- Cu3O3Y [Pnna]: DFT (r2SCAN) total magnetic moment per atom 0.00 μB per atom
- Mg2Se5Ti2 [P1]: r2SCAN+rVV10 (remark: the magnetic order is undecided) total magnetic moment per atom 0.11 μB per atom
- Al2MoO6 [P4_2/mcm]: DFT (r2SCAN) total magnetic moment per atom 0.00 μB per atom
- manganese disulphide (MnS2) [I-42d]: r2SCAN+rVV10 total magnetic moment per atom 1.00 μB per atom